First-principles data

Task: estimate the PBEsol result for orthorhombic Al4B3P7 (No. 44).
Answer: longitudinal speed of sound in a polycrystal 8.803 km/s, transverse speed of sound in a polycrystal 5.144 km/s and elastic Debye temperature 670.6 K

Task: estimate the PBEsol result for Be2HgZn2Te5 (I-4m2).
Answer: elastic Debye temperature 225.7 K

Q: What does MS1 give for W2Cu5Pt7Ni2 (I-42m)?
A: The density of states within about 0.4 eV of the Fermi level is 0.704 states/eV per atom.

Task: estimate the LDA result for monoclinic AsCl5 (No. 12) (at a pressure of 2 GPa).
Answer: mean electron mass 0.47 electron masses

Task: estimate the r²SCAN result for cubic ordered NbW0.5Mo0.5 (No. 225).
Answer: density of states within about 0.2 eV of the Fermi level 0.577 states/eV per atom and mean Fermi velocity 8.141 10⁵ m/s

Q: What does LDA give for WTeO6 (P-3) (remark: doubtful)?
A: The hole mass (harmonic mean over directions) is 8.762 m_e.

Q: What does PBEsol give for orthorhombic Y2S2Se (No. 71)?
A: The computed band gap is 1.7 eV.

Q: What does rVV10+SOC give for Pt2VS6 (C2/m)?
A: The density of states within about 0.2 eV of the Fermi level is 0.474 states/eV per atom, the largest spin moment on one atom is 1.098 μB and the largest orbital moment on one atom, in size is 0.040 μB.

Task: estimate the rev-vdW-DF2 result for GaBN2 (Pmma) (remark: without LO-TO splitting).
Answer: top optical phonon 1274 cm⁻¹

Q: What does MACE-MPA-0 (machine-learned potential) give for orthorhombic TiIrCoCu (No. 47)?
A: The shear modulus (Hill average) is 94.59 GPa, the Young's modulus (Hill average) is 248.0 GPa, the Poisson's ratio (Hill average) is 0.311, the longitudinal speed of sound in a polycrystal is 5.471 km/s, the transverse speed of sound in a polycrystal is 2.866 km/s and the elastic Debye temperature is 405.2 K.

Task: estimate the PET-OMat-S (machine-learned potential) result for Ti2Mn2Pt2AlGe (P-4m2).
Answer: energy of formation -0.6 eV per atom

Q: What does HSE06 give for Sc3Al2N5 (I-4m2) (on the lattice of Sc3Ga2N5)?
A: The mean distance to the nearest neighbour is 2.032 Å and the mean distance from the Al site to its 4 nearest neighbours is 1.956 Å.

Task: estimate the MACE-MPA-0 (machine-learned potential) result for trigonal Ni2CoCuSn4 (No. 164).
Answer: lowest optical phonon at the zone centre (negative if imaginary) 77.11 cm⁻¹

Q: What does MACE-MPA-0 (machine-learned potential) give for WNiP (P-62m) (-1.2% uniaxial strain along [0001])?
A: The energy relative to the unstrained cell is 0.750 meV/atom and the uniaxial stress, positive in tension is -1.567 GPa.

Task: estimate the PBEsol result for hexagonal Mg3S2Se (No. 186) (at a pressure of 2 GPa).
Answer: computed band gap 2.9 eV

Task: estimate the HSE06 result for Nb6WPd (I4/mmm).
Answer: energy of formation -0.1 eV per atom